Calculated properties

[r²SCAN] amorphous Ru50Ti50 with one Ti atom replaced by Na, mean value over the sites sampled (remark: a learned potential made the glass): Bader charge of Na = 0.71 e, Bader volume of Na = 6.8 Å³, local magnetic moment of Na = 0 μB, d_min(Na–X), X = any neighbouring atom = 2.55 angstrom
[G0W0@ωB97X-D3(BJ)//ωB97X-D3(BJ)] gaseous SiMe3(OPh), name: trimethyl(phenoxy)silane (remark: not checked against measurements): binding energy of the occupied level numbered 19 from the HOMO, degenerate sets counted once = 22.2 eV, binding energy of the occupied level numbered 20 from the HOMO, degenerate sets counted once = 22.9 eV, binding energy of the occupied level numbered 21 from the HOMO, degenerate sets counted once = 23.4 eV, binding energy of the occupied level numbered 22 from the HOMO, degenerate sets counted once = 26.2 eV, binding energy of the occupied level numbered 23 from the HOMO, degenerate sets counted once = 31.7 eV